DFT results

DFT-PBEsol gives the band of the umbrella of CH3 bonded to two Al (one mode per cell) at the reacting site after the step O-SiMe3* + Al2Me6 → O-Al2Me5* + SiMe4 (earlier: SiMe3(NMe2) binds at O-H and loses NMe2 as HNMe2) on hydroxylated α-cristobalite SiO2(101) (single silanols, 4.9 OH/nm²) (1.6 nm² cell) (remark: not checked against measurements; the product may have lower forms) a surface-normal component of the infrared intensity per cell of 7.9 km/mol.